Within r2SCAN+rVV10, an antiparallel bilayer of boron phosphide with its upper layer shifted 7/12 of the cell's long diagonal from Ab Ac stacking (sites lettered from the bottom, anions in capitals, Ab Ba is at 1/3) (remark: not checked against measurements) is found to have an energy relative to Ab Ba stacking of -33.17 meV per unit cell and an interlayer spacing between the facing atomic planes of 3.743 Å.